Mo2SiSe2S4 in Cmm2; HSE06; computed least direct gap: 2.27 eV; computed band gap with spin-orbit coupling: 2.10 eV
Ba2TiO4 in P21/c; HSE06; computed least direct gap: 5.86 eV; computed band gap with spin-orbit coupling: 5.73 eV